Simulation summary

Within r²SCAN on HSE06 geometries, an In vacancy defect complexed with a F atom occupying an O lattice site in cubic In2O3 (charge -1, spin 1/2, on the In site with 6 O at a mean 2.19 Å, about C1 symmetry, nucleus: In with 6 O at 2.05 to 2.28 Å, 2.28 Å from the atom with the most spin) (remark: this charge is never the stable one; the isotropic part lacks core polarization) is found to have an indium-115 isotropic HFC constant of -60.2 MHz and an anisotropic ¹¹⁵In hyperfine interaction constant b (A∥ = a + 2b) of -2.25 MHz.